Computed values

When AlEt3 adsorbed on hydroxylated wurtzite ZnO(0001), with 5.6 bridging OH per nm² (molecular adsorption, coverage 0.92 nm⁻²) is calculated with RPBE-D3//r2SCAN+rVV10 (remark: not checked against measurements; the slab has an unscreened polarization field; counts from the monomer, though the vapour can be largely dimers; at best metastable, as a reacted form is lower in r2SCAN+rVV10; a bond of the surface opens), the binding energy to the surface (negative if bound) is -2.60 eV.
We ran r2SCAN+rVV10//rev-vdW-DF2 on Ni(EtCp)2 adsorbed on Al-terminated NiAl(100) (remark: the same calculation in rev-vdW-DF2 missed its lab check) and found that its ΔE_ads (negative for stable adsorption) is -2.14 eV and its formation energy referenced to solid Ni and gas-phase CH4 and H2 is 14.49 eV.